Simulation summary

With DFT (PBEsol), we obtain for LiIn5S4Se4 (P-42m) an electron effective mass of 0.14 electron masses.

With SCAN, we obtain for MgTl2HfTe4 (P4/nbm) an electron effective mass of 0.40 electron masses.

With MS1, we obtain for thallium hexafluoroantimonate (TlSbF6) (R-3) an electron effective mass of 1.00 electron masses.

With r2SCAN+rVV10, we obtain for CH4N2O (P2_12_12) (at 0.5 GPa) (remark: doubtful) an electron effective mass of 1.79 electron masses.

Calculations on SrW2Se6 (C2/m) with DFT-LDA (remark: doubtful) yield an electron effective mass of 0.34 electron masses.

Calculations on Ag2SiS3 (P2_1/c) (+1% biaxial strain in the (001) plane) with DFT (PBEsol) yield an electron effective mass of 0.23 electron masses.

Calculations on NaCu2VTe4 (P-42m) with r2SCAN meta-GGA yield an electron effective mass of 2.01 electron masses.

With optB88-vdW, we obtain for C2H8IN (C2/m) an electron effective mass of 0.86 electron masses.

With HSE06 hybrid DFT, we obtain for AuInS2 (P4_2/m) an electron effective mass of 1.24 electron masses.

With HSE06 hybrid DFT, we obtain for Au2HgSiS2Se2 (Fmm2) an electron effective mass of 0.09 electron masses.

Calculations on SrZnGe2O6 (R-3) with WC yield an electron effective mass of 0.36 electron masses.

With r2SCAN+D4, we obtain for C8H4N2S2 (P2_1/c) (at 6 GPa) an electron effective mass of 3.38 electron masses.

Calculations on C16H10CdN4O2 (P-1) with r2SCAN+D3(BJ) (remark: doubtful) yield an electron effective mass of 5.63 electron masses.

With AM05, we obtain for Ga2TeSe2 (P1) an electron effective mass of 0.15 electron masses.

Calculations on HgGaN3O6 (R3) with HSE06 hybrid DFT yield an electron effective mass of 0.46 electron masses.

Calculations on HfSn2SiO8 (Pmm2) with r2SCAN-L yield an electron effective mass of 0.33 electron masses.

Calculations on kyanite (Al2SiO5) with DFT (PBEsol) yield an electron effective mass of 0.40 electron masses.

Calculations on orthorhombic perovskite potassium niobate (+1.5% shear strain between [001] and [100]) with r2SCAN meta-GGA (remark: doubtful: the cells may differ in a second way, such as a distortion that only some of them made, so their differences needn't come from the stated change) yield an electron effective mass of 0.56 electron masses.

With DFT (PBEsol), we obtain for Hg2Pb3S4Se (I-4m2) an electron effective mass of 1.00 electron masses.

Calculations on Ba5Sb2OTe (P4/mmm) with r2SCAN meta-GGA yield an electron effective mass of 0.27 electron masses.

With DFT-LDA, we obtain for C3H6N8 (P-1) (remark: doubtful) an electron effective mass of 4.35 electron masses.

With optB86b-vdW+U, we obtain for chalcopyrite copper aluminum diselenide (+3% biaxial strain in the (100) plane, other dimensions held) an electron effective mass of 0.13 electron masses.

With r2SCAN meta-GGA, we obtain for Cu2Sc4AsPSe4 (C222) (remark: doubtful) an electron effective mass of 1.16 electron masses.

With HSE06 hybrid DFT, we obtain for SnTiPt2Se8 (P2/m) an electron effective mass of 0.35 electron masses.